First-principles data

W (space group Im-3m), I migration by the interstitial mechanism, at the highest saddle for diffusion in three dimensions, I next to 8 W, host W displaced off the lattice sites | r2SCAN | lower local-mode energy ħω_⊥ of iodine transverse to the path (frozen host): 28 meV | higher I vibrational frequency ħω normal to the jump path in a rigid host lattice: 35 meV